Computed values

formula; system; theory; q_Hirshfeld(As) [e]; Hirshfeld charge on each isopropyl ligand [e]; net Hirshfeld spin population at the As site; Hirshfeld spin population on each isopropyl ligand
gaseous As(iPr)3⁺; doublet, cation of: triisopropylarsine; ωB97X-D3(BJ); 0.48; 0.17; 0.70; 0.10